{"compound": "Ba2In2O5", "space_group": "C2/m", "system": "(001) surface, 5.9 Å film", "method": "r²SCAN+D3(BJ)-ATM", "VBM depth below vacuum [eV]": 5.11}
{"compound": "MgGeN2", "space_group": "I-42d", "system": "(110) surface, 6.6 Å film", "method": "HSE06", "VBM depth below vacuum [eV]": 6.04}